Simulation summary

## isolated Ni atom dissolved in compacted a-SiO2, charge state -1, E_F at midgap, averaged over the lowest-energy site of each cell
HSE06 on r2SCAN geometries results
remark: not checked against measurements; the glass is a bond-switching model
E_sol (ref. free Ni atom): 0.86 eV

## As2Se3 glass, one He atom, site of lowest insertion energy in one supercell, nearest atom of the unperturbed glass 2.81 Å from its center, tightest contact He–Se 3.12 Å
rev-vdW-DF2 on r2SCAN+rVV10 geometries results
remark: not checked against measurements; a learned potential made the glass
solution energy E_sol (gas-phase reference, negative = bound): 0.05 eV

## NiSi2 (Fm-3m), interstitial C, most stable site, C next to 3 Si and 1 Ni, C taken from diamond
PBEsol on rescaled r2SCAN geometries results
remark: not checked against measurements
dissolution energy neglecting zero-point vibrations: 3.40 eV

## HfN (Fm-3m, cubic), Rh substitutional on N
RPBE on r2SCAN geometries results
remark: not checked against measurements
E_sol(Rh) vs. bulk Rh and N2: 5.28 eV

## interstitial Ir in amorphous Al2SiO5, charge state +1, E_F at midgap, averaged over the lowest-energy site of each cell
r2SCAN+rVV10 on r2SCAN geometries results
remark: not checked against measurements; a learned potential made the glass
solution energy with respect to elemental bulk Ir: 4.04 eV
E_sol (ref. free Ir atom): -3.53 eV

## interstitial W in amorphous Si4O5N2, charge state +2, E_F at midgap, averaged over the lowest-energy site of each cell
r2SCAN meta-GGA results
remark: not checked against measurements; a learned potential made the glass
solution energy with respect to elemental bulk W: 5.97 eV
E_sol (ref. free W atom): -1.96 eV

## HfB2 (P6/mmm, hexagonal), Bi substitutional on Hf, element-rich limits at μ_i = μ_i(pure element) or where a vacancy formation energy reaches zero, other compounds neglected
optB86b-vdW on r2SCAN geometries results
remark: not checked against measurements; may not be converged with the cell's size
solution energy of Bi under Hf-rich conditions, relative to bulk Bi: 8.66 eV
solution energy of Bi under B-rich conditions, relative to bulk Bi: 5.54 eV

## TiSi2 (Fddd, orthorhombic), Cr substitutional on Ti, element-rich limits at μ_i = μ_i(pure element) or where a vacancy formation energy reaches zero, other compounds neglected
PBEsol on r2SCAN geometries results
remark: not checked against measurements
solution energy of Cr under Ti-rich conditions, relative to bulk Cr: 0.93 eV
solution energy of Cr under Si-rich conditions, relative to bulk Cr: -1.08 eV

## NiAl (Pm-3m, cubic), vanadium substitutional on Ni
PBEsol on r2SCAN geometries results
remark: not checked against measurements
solution energy of V relative to bulk V and bulk Ni: 1.88 eV

## interstitial Co in amorphous MgAl2O4, for q = 0, averaged over cells with only the lowest-energy site of each counted
PBEsol on r2SCAN geometries results
remark: not checked against measurements; a learned potential made the glass; an electronic state is unsure
solution energy with respect to elemental bulk Co: 3.37 eV
E_sol (ref. free Co atom): -2.45 eV

## Mo3Al (Pm-3n, cubic), In substitutional on Al
r2SCAN meta-GGA results
remark: not checked against measurements
solution energy of In relative to bulk In and bulk Al: 1.67 eV

## NbSi2 (P6222, hexagonal), boron trapped by the niobium vacancy, B neighboring 4 Si, incl. Nb vacancy formation, μ_B from B2H6 with H2 as product, μ_Nb from pure Nb
RPBE on rescaled r2SCAN geometries results
remark: not checked against measurements
dissolution energy neglecting zero-point vibrations: 4.22 eV
ZPE-corrected solution energy (ZPE from r2SCAN): 3.90 eV

## Ti3SiC2 (P63/mmc, hexagonal), Re substitutional on Ti, lowest-energy inequivalent site
r2SCAN meta-GGA results
remark: not checked against measurements
solution energy of Re relative to bulk Re and bulk Ti: 1.66 eV

## an extra Be atom in amorphous Ti38B25N37, relaxed from the largest voids, mean over sites
PBEsol on r2SCAN geometries results
remark: not checked against measurements; a learned potential made the glass
solution energy with respect to elemental bulk Be: -0.49 eV

## CuAl2 (I4/mcm, tetragonal), Sc substitutional on Cu
PBEsol on r2SCAN geometries results
remark: not checked against measurements
solution energy of Sc relative to bulk Sc and bulk Cu: 1.57 eV

## Ta2C (P-3m1, trigonal), Au substitutional on C, element-rich limits at μ_i = μ_i(pure element) or where a vacancy formation energy reaches zero, other compounds neglected
RPBE on r2SCAN geometries results
remark: not checked against measurements
solution energy of Au under Ta-rich conditions, relative to bulk Au: 5.94 eV
solution energy of Au under C-rich conditions, relative to bulk Au: 7.92 eV

## Ta4N3 (I4/mmm, tetragonal), carbon trapped by the nitrogen vacancy, ground-state N site, CN of C = 6 Ta, including the cost of creating the vacancy, C delivered from CH4 with H2 evolved, N to its elemental state
r2SCAN+rVV10 on rescaled r2SCAN geometries results
remark: not checked against measurements
dissolution energy neglecting zero-point vibrations: 2.23 eV
ZPE-corrected solution energy (ZPE from r2SCAN): 1.69 eV

## an extra Mo atom in amorphous SrTiO3, charge +1, Fermi level at mid-gap, mean over cells' lowest sites
r2SCAN+rVV10 on r2SCAN geometries results
remark: not checked against measurements; a learned potential made the glass
solution energy with respect to elemental bulk Mo: 1.53 eV
E_sol (ref. free Mo atom): -4.46 eV

## Ta5N6 (P63/mcm, hexagonal), Ru in an interstitial position
r2SCAN meta-GGA results
remark: not checked against measurements; the ideal crystal is unstable in this method
Ru defect formation energy (reference: elemental bulk Ru): 4.25 eV

## WC (P-6m2), He trapped at a vacancy of W, He next to 6 C and 8 W, including the vacancy's formation, He taken from He gas, removed W referred to the pure element
RPBE on rescaled r2SCAN geometries results
remark: not checked against measurements
dissolution energy neglecting zero-point vibrations: 7.63 eV
ZPE-corrected solution energy (ZPE from r2SCAN): 7.74 eV

## Ti5Si3 (P63/mcm, hexagonal), Ga substitutional on Si, element-rich limits at μ_i = μ_i(pure element) or where a vacancy formation energy reaches zero, other compounds neglected
optB86b-vdW on r2SCAN geometries results
remark: not checked against measurements
solution energy of Ga under Ti-rich conditions, relative to bulk Ga: -1.20 eV
solution energy of Ga under Si-rich conditions, relative to bulk Ga: 0.87 eV

## ZrN (Fm-3m), Bi on Zr's site, rich limits set by the pure elements or spontaneous vacancies, ignoring other compounds
PBEsol on r2SCAN geometries results
remark: not checked against measurements
solution energy of Bi under Zr-rich conditions, relative to bulk Bi: 6.92 eV
solution energy of Bi under N-rich conditions, relative to bulk Bi: 3.95 eV

## ZrSi2 (Cmcm), Zn on Zr's site
optB86b-vdW on r2SCAN geometries results
remark: not checked against measurements
solution energy of Zn relative to bulk Zn and bulk Zr: 4.09 eV

## TiSi2O6 glass, one Kr atom, site of lowest insertion energy in one supercell, nearest atom of the unperturbed glass 2.73 Å from its center, tightest contact Kr–O 2.98 Å
PBE0-D3(BJ) on r2SCAN+rVV10 geometries results
remark: not checked against measurements; a learned potential made the glass; bonds of the glass change; counted from a lower form of the glass
solution energy E_sol (gas-phase reference, negative = bound): 0.16 eV